Task: estimate the HSE06 on r²SCAN geometries result for a Ga atom (bonded to 4 O at 1.83 to 1.92 Å) in amorphous oxide of Ga and Zn in the atomic ratio 1:2 (defect-free, quenched sample 7) (remark: such values missed their lab check; a learned potential made the glass).
Answer: ⁷¹Ga C_Q 16.8 MHz

Task: estimate the DFT (r2SCAN) result for a Ga atom (bonded to 4 O; 3.88 Å from the defect) at interstitial H (charge -1; as H on metal; nearest metals In at 1.7 Å, Ga at 2.5 Å, Ga at 3.1 Å, Ga at 3.1 Å and In at 3.2 Å) in amorphous In-Ga-Zn oxide (In:Ga:Zn = 1:2:1) (remark: such values missed their lab check; a learned potential made the glass; usually not the lowest form at this charge).
Answer: ⁷¹Ga C_Q 10.0 MHz and asymmetry parameter of the nuclear quadrupole interaction 0.22

Task: estimate the LAK on r²SCAN geometries result for a Ga atom (bonded to 5 O; 2.82 Å from the defect) at interstitial H (charge -1; as a hydroxyl; nearest metals Zn at 2.5 Å, Ga at 2.5 Å, Ga at 2.5 Å, Ga at 2.6 Å and Ga at 2.8 Å) in amorphous oxide of Ga and Zn in the atomic ratio 5:1 (remark: such values missed their lab check; a learned potential made the glass; metals trap two of the electrons; includes a lasting rearrangement of the glass).
Answer: ⁷¹Ga C_Q -16.3 MHz

Q: What does DFT (r2SCAN) give for a Ga atom (bonded to 5 O at 1.85 to 2.00 Å) in Ga2O3 in the amorphous state (defect-free, quenched sample 8) (remark: such values missed their lab check; a learned potential made the glass)?
A: The ⁷¹Ga C_Q is -7.5 MHz and the asymmetry parameter of the nuclear quadrupole interaction is 0.57.

Q: What does LAK on r²SCAN geometries give for a Ga atom (bonded to 4 O; 3.96 Å from the defect) at interstitial H (charge -1; as a hydroxyl; nearest metals Ga at 2.4 Å, In at 2.7 Å, Ga at 3.0 Å, Ga at 3.3 Å and Ga at 3.4 Å) in amorphous In-Ga-Zn oxide (In:Ga:Zn = 1:4:1) (remark: such values missed their lab check; a learned potential made the glass; metals trap two of the electrons, and in HSE06 such forms are almost never as stable as charge +1; includes a lasting rearrangement of the glass)?
A: The ⁷¹Ga C_Q is 29.8 MHz.

Task: estimate the HSE06 on r²SCAN geometries result for a Ga atom (bonded to 4 O; 3.66 Å from the defect) at an O vacancy (charge +2; the missing O was bonded to 2 Ga and 1 Zn; nearest metals Zn at 2.1 Å, Ga at 2.1 Å, Ga at 2.5 Å, Ga at 3.1 Å and Ga at 3.7 Å) in amorphous oxide of Ga and Zn in the atomic ratio 1:1 (remark: such values missed their lab check; a learned potential made the glass; includes a lasting rearrangement of the glass).
Answer: ⁷¹Ga C_Q -14.0 MHz

Task: estimate the LAK on r²SCAN geometries result for a Ga atom (bonded to 4 O; 3.07 Å from the defect) at interstitial H (charge -1; as a hydroxyl; nearest metals Ga at 2.4 Å, Ga at 2.4 Å, Ga at 2.7 Å, Zn at 2.8 Å and Ga at 3.1 Å) in amorphous Ga-Zn oxide (Ga:Zn = 2:1) (remark: such values missed their lab check; a learned potential made the glass; metals trap two of the electrons; includes a lasting rearrangement of the glass).
Answer: ⁷¹Ga C_Q -7.2 MHz

Task: estimate the LAK on r²SCAN geometries result for a Ga atom (bonded to 4 O; 2.84 Å from the defect) at an O vacancy with two H 4.2 and 7.2 Å away (charge +2; as one H on metal and a hydroxyl; the missing O was bonded to 3 Ga; the metals nearest to the vacant site are Ga at 1.9 Å, Ga at 2.2 Å, Ga at 2.3 Å, Ga at 3.0 Å and Ga at 3.0 Å) in amorphous oxide of In and Ga in the atomic ratio 1:5 (remark: such values missed their lab check; a learned potential made the glass).
Answer: ⁷¹Ga C_Q -15.2 MHz

Task: estimate the DFT (r2SCAN) result for a Ga atom (bonded to 5 O; 3.57 Å from the defect) at an O vacancy holding one H (charge +1; as H on metal; the missing O was bonded to 2 In and 1 Ga; nearest metals In at 2.0 Å, Ga at 2.0 Å, In at 2.1 Å, Ga at 3.2 Å and Zn at 3.6 Å) in amorphous In-Ga-Zn oxide (In:Ga:Zn = 2:1:2) (remark: such values missed their lab check; a learned potential made the glass; includes a lasting rearrangement of the glass; the sign means little, as η is near 1).
Answer: ⁷¹Ga C_Q -16.7 MHz and asymmetry parameter of the nuclear quadrupole interaction 0.95

Task: estimate the HSE06 on r²SCAN geometries result for a Ga atom (neighbours O at 1.90, 1.95, 1.97, 2.00, 2.14 and 2.22 Å; nearest metal Ga at 2.89 Å; 2.63 Å from the defect) at interstitial H (charge +1; as a hydroxyl; nearest metals In at 2.6 Å, Ga at 2.6 Å, In at 2.7 Å, In at 2.8 Å and In at 3.5 Å) in amorphous oxide of In and Ga in the atomic ratio 2:1 (remark: such values missed their lab check; a learned potential made the glass).
Answer: ⁷¹Ga C_Q 27.8 MHz and asymmetry parameter of the nuclear quadrupole interaction 0.13

Task: estimate the DFT (r2SCAN) result for a Ga atom (bonded to 5 O; 2.80 Å from the defect) at interstitial H (charge -1; as a hydroxyl; nearest metals Ga at 2.4 Å, Ga at 2.5 Å, Ga at 2.7 Å, Ga at 2.8 Å and In at 3.2 Å) in amorphous oxide of In and Ga in the atomic ratio 1:2 (remark: such values missed their lab check; a learned potential made the glass; it may ionize in a larger cell; metals trap two of the electrons, and in HSE06 such forms are almost never as stable as charge +1).
Answer: ⁷¹Ga C_Q -22.7 MHz and asymmetry parameter of the nuclear quadrupole interaction 0.84

Q: What does DFT (r2SCAN) give for a Ga atom (bonded to 4 O; 3.45 Å from the defect) at an O vacancy (charge 0; the missing O was bonded to 2 Ga and 1 Zn; nearest metals Ga at 1.3 Å, Ga at 1.5 Å, Zn at 2.6 Å, Zn at 3.1 Å and Zn at 3.1 Å) in amorphous oxide of Ga and Zn in the atomic ratio 1:5 (remark: such values missed their lab check; a learned potential made the glass; the sign means little, as η is near 1)?
A: The ⁷¹Ga C_Q is -14.0 MHz and the asymmetry parameter of the nuclear quadrupole interaction is 0.95.